Task: estimate the DFT (PBE) result for the In3TeSeS(11-20) surface in P3m1 (4.1 Å thick film) (remark: doubtful: it includes the strain energy of another functional's geometry).
Answer: E<sub>surf</sub> 0.1 J m⁻²

Task: estimate the DFT (PBEsol) result for the (010) surface of CoFe in Cmmm (15.9 Å thick film).
Answer: E<sub>surf</sub> 2.6 J m⁻²

Task: estimate the DFT (PBE) result for the (11-20) surface of RuCuAl<sub>4</sub> in R-3m (4.1 Å thick film) (remark: doubtful: it includes the strain energy of another functional's geometry).
Answer: E<sub>surf</sub> 1.4 J m⁻²

Task: estimate the SevenNet-l3i5 (machine-learned potential) result for the (001) surface of Fe<sub>2</sub>CoPt in Cmcm (8.1 Å thick film).
Answer: E<sub>surf</sub> 1.9 J m⁻²

Q: What does r2SCAN+rVV10 give for the (11-20) surface of KInS2 in R-3m (7.8 Å film) (remark: doubtful: it includes the strain energy of another functional's geometry)?
A: The E<sub>surf</sub> is 0.4 J m⁻².

Task: estimate the PET-OMat-S+D3(BJ) (machine-learned potential) result for the (11-20) surface of Hg<sub>2</sub>ZnS<sub>2</sub>Se in P3m1 (8.3 Å thick film).
Answer: E<sub>surf</sub> 0.3 J m⁻²

Task: estimate the DFT (r2SCAN) result for the (111) surface of FeCo<sub>3</sub> in Pm-3m (8.0 Å thick film).
Answer: E<sub>surf</sub> 2.5 J m⁻²

Q: What does DFT (r2SCAN) give for the (010) surface of CuAl<sub>3</sub> in C2/m (5.6 Å thick film) (remark: doubtful: it includes the strain energy of another functional's geometry)?
A: The E<sub>surf</sub> is 1.1 J m⁻².

Task: estimate the DFT (PBEsol) result for the (001) surface of rutile stannic oxide (6.4 Å thick film).
Answer: E<sub>surf</sub> 1.8 J m⁻²

Task: estimate the PET-OMat-S (machine-learned potential) result for the (110) surface of Mg<sub>4</sub>Ni<sub>3</sub> in C2/m (11.4 Å thick film).
Answer: E<sub>surf</sub> 1.0 J m⁻²

Q: What does DFT (PBEsol) give for the (110) surface of CoAl<sub>7</sub> in P2/m (7.2 Å thick film)?
A: The E<sub>surf</sub> is 1.0 J m⁻².

Q: What does DFT (PBEsol) give for the (110) surface of chalcopyrite copper gallium selenide in I-42d (5.9 Å thick film)?
A: The E<sub>surf</sub> is 0.4 J m⁻².